First-principles data

| formula | symmetry | system | method | remark | Arrhenius activation energy of the c-axis mass-transport diffusion coefficient of Re (not the tracer coefficient) at 300 °C [eV] | log₁₀(D_c / cm² s⁻¹) for net Re transport at 100 °C (non-tracer) | log₁₀(D_c / cm² s⁻¹) for net Re transport at 300 °C (non-tracer) | log₁₀(D_c / cm² s⁻¹) for net Re transport at 400 °C (non-tracer) | D_0 of Re for net transport (not tracer), ∥ c [cm²/s] | ΔV* for Re diffusion ∥ c (net transport, not tracer) [atomic volumes] |
|---|---|---|---|---|---|---|---|---|---|---|
| ReAl6 | Cmcm | 0.2 at% Al above stoichiometry | r2SCAN + transition-state theory with r2SCAN vibrations | this method missed its lab check on diffusion in compounds; a lower path may exist; may depend on the cell's size | 3.93 | -55.7 | -37.1 | -32.0 | 0.003 | 1.06 |